Computed values

formula & theory & result \\
\hline
film of hexagonal ZnO(11$\bar{2}$0) on tetragonal BaO$_{2}$(001) & r2SCAN+rVV10 & separation work 1.29 J m⁻²; shortest interfacial contact distance 2.10 angstrom; interfacial dipole 1.77 eV \\
film of C15 YNi$_{2}$(100) on cubic TiW(100) [bcc (100)] & r2SCAN+rVV10 & separation work 3.87 J m⁻²; shortest interfacial contact distance 2.27 angstrom; Φ(film) − Φ(substrate) 0.15 eV \\